DFT results

crystal  symmetry  case  theory  remark  result
tetragonal Pt₅AgSi  #123  single-crystalline, specularity parameter p = 0, average over crystal orientations  r²SCAN+SOC + a Boltzmann size-effect model  not checked against measurements; its bulk resistivity comes from a calculation that missed its lab check  square-wire resistivity at 295 K (5 nm wide) 43.0 μΩ cm; square-wire resistivity at 295 K (10 nm wide) 30.7 μΩ cm; square-wire resistivity at 295 K (20 nm wide) 24.4 μΩ cm; square-wire resistivity at 295 K (50 nm wide) 20.7 μΩ cm
reaction Ti(N(CH3)2)2Cl2* + Al(N(CH3)2)2* → Al(N(CH3)2)2Cl* + Ti(N(CH3)2)2Cl* on Al-terminated Al3Ti(110)  -  -  harmonic transition-state theory on rev-vdW-DF2  this method missed its lab check on barriers  log10 of the forward rate constant in s⁻¹ (200 °C, per site at unit coverages) 3.2; log10 of the forward rate constant in s⁻¹ (300 °C, per site at unit coverages) 4.9; log10 of the forward rate constant in s⁻¹ (400 °C, per site at unit coverages) 6.1; log10 of the backward rate constant in s⁻¹ (300 °C, per site at unit coverages) 2.5
the gas-phase dissociation CF2ICF2I⁺ (rearranged) → CF2ICF2 + I⁺  -  parent molecule: tetrafluoro-1,2-diiodoethane  ωB97M-V//ωB97X-D3(BJ)  not checked against measurements  dissociation energy at 0 K 2.91 eV
Y3Au2  P4/mbm  r2SCAN structure  LAK + Boltzmann transport with a constant mean free path  not checked against measurements  transverse orbital magnetoresistance Δρ/ρ (averaged over three axes, with field times mean free path at 100 T nm) 2.9 %; transverse orbital magnetoresistance Δρ/ρ (averaged over three axes, with field times mean free path at 1000 T nm) 56 %; longitudinal orbital magnetoresistance Δρ/ρ (averaged over three axes, with field times mean free path at 100 T nm) 1.4 %; longitudinal orbital magnetoresistance Δρ/ρ (averaged over three axes, with field times mean free path at 1000 T nm) 25 %
AlO on the (0001) surface of ruthenium  -  -  optB88-vdW//rev-vdW-DF2  the same calculation in rev-vdW-DF2 missed its lab check  formation energy (against Al(s), H2O(g) and H2(g)) -1.43 eV
polar Pca2₁ phase of Hf₀.₅Zr₀.₅O₂ with 6.25 cat.% Ga and compensating vacancies on 1.56% of O sites  -  film orientation (111), 0% biaxial strain, single quasi-random Hf₁₅Zr₁₅Ga₂O₆₃ supercell, lowest unconstrained path located for switching 32 formula units  r²SCAN  not checked against measurements  switching barrier 27.7 meV per formula unit
atomic F adsorbed on bare α-MoO₃(010)  -  at an adsorbate coverage of 0.77 per square nanometre  r²SCAN+rVV10  -  net Bader charge on the adsorbate -0.55 e; vacuum level shift on adsorption -0.01 eV; magnitude of the adsorbate's Hirshfeld spin moment 0.20 μB
hydrogen interstitial in melt-quenched amorphous InGaZnO₄ (270 K/ps)  -  sample #7 (168 atoms), Fermi level at the CBM, relative to ½H₂  HSE06  a learned potential made the glass; not checked against measurements; includes a lasting rearrangement of the glass  formation energy at the most stable site (charge -1, as a hydroxyl beside two trapped electrons) 0.37 eV
rutile TiO2 with 1 Zr for Ti in 8 formula units  -  (110) film clamped to the lattice of RuO2, space group P1, the ideal rutile cell's axes a ≤ b, single domain at 0 K and fixed strain  r²SCAN+rVV10 with PBEsol's Born charges and ε∞  this method missed its lab check; a very soft mode makes the permittivity uncertain normal to the film; functionals give different space groups; for one orientation of the dopants; the cell is polar, so this may be a frozen ferroelectric's response; undoped rutile TiO2 comes out much too soft  lowest principal static permittivity 214; middle principal static permittivity 260; highest principal static permittivity 1410
tetragonal Ti₂Cu  #139  r2SCAN-optimized geometry  r²SCAN + Boltzmann transport with a constant mean free path  not checked against measurements  transverse orbital magnetoresistance Δρ/ρ (averaged over three axes, with field times mean free path at 100 T nm) 0.70 %; transverse orbital magnetoresistance Δρ/ρ (averaged over three axes, with field times mean free path at 1000 T nm) 27 %; longitudinal orbital magnetoresistance Δρ/ρ (averaged over three axes, with field times mean free path at 100 T nm) 0.48 %; longitudinal orbital magnetoresistance Δρ/ρ (averaged over three axes, with field times mean free path at 1000 T nm) 15 %
SiOH adsorbed on Si-terminated Mo5Si3(110)  -  -  r²SCAN+rVV10//rev-vdW-DF2  the same calculation in rev-vdW-DF2 missed its lab check  formation energy (against H2O(g), SiH4(g) and H2(g)) -1.40 eV
dangling bond on an N atom bonded to three Ga, near the Al₂O₃–Al₀.₂₅Ga₀.₇₅N(0001) interface  -  in the Al₀.₂₅Ga₀.₇₅N, 1.2 Å away from interface 2 with Al₂O₃, nitrogen face (000-1)  r²SCAN  one site in one model; the same calculation in HSE06 failed its lab check on Si and SiC  transition level above valence band of Al0.25Ga0.75N (0/-1) 0.99 eV